First-principles data

At the r²SCAN+rVV10 level, PdSnTe$_{4}$ (P2/m, #10) shows a states at the Fermi level per eV per atom of its element (Pd 4d) of 0.32, a states at the Fermi level per eV per atom of its element (Sn 5s) of 0.13, a states at the Fermi level per eV per atom of its element (Sn 5p) of 0.13, a states at the Fermi level per eV per atom of its element (Te 5s) of 0.027 and a states at the Fermi level per eV per atom of its element (Te 5p) of 0.44.